{"formula": "interstitial C near the interface of SiO2 on 4H-SiC(11-20)", "case": "6.4 Å into the 4H-SiC from interface 1, bonded to 1 C + 2 Si at charge +2, bonded to 1 C + 3 Si at charge -2", "xc": "HSE06", "remark": "one site in one model; this method missed its lab check", "ε_vert(+1 → 0) − E_VBM of 4H-SiC [eV]": 2.14, "Franck-Condon shift in the final state of the +1 → 0 charge transition [eV]": 0.53, "ε_vert(0 → +1) − E_VBM of 4H-SiC [eV]": 1.13, "Franck-Condon shift in the final state of the 0 → +1 charge transition [eV]": 0.48, "ΔQ (+1/0) [amu^½ Å]": 1.1}
{"formula": "an O vacancy near the interface of Al2O3 on 4H-SiC(0001)", "case": "0.8 Å into the amorphous Al2O3 from interface 1, the Si face, (0001), of 4H-SiC against Al2O3, at a site bonded to 1 Al + 1 Si", "xc": "HSE06", "remark": "one site in one model; a metastable level; includes a wider rearrangement of the stack; this method missed its lab check; includes rebonding", "ε_vert(+1 → 0) − E_VBM of 4H-SiC [eV]": 2.52, "Franck-Condon shift in the final state of the +1 → 0 charge transition [eV]": 1.48, "ε_vert(0 → +1) − E_VBM of 4H-SiC [eV]": -0.23, "Franck-Condon shift in the final state of the 0 → +1 charge transition [eV]": 1.27, "ΔQ (+1/0) [amu^½ Å]": 11.7}